Calculated properties

willemite-II Si3N4, neutral antisite silicon on the nitrogen sublattice, supercell of 28 atoms, under silicon-rich conditions by DFT (PBEsol) (remark: doubtful: it includes the strain energy of another functional's geometry) => formation energy E_f 5.53 eV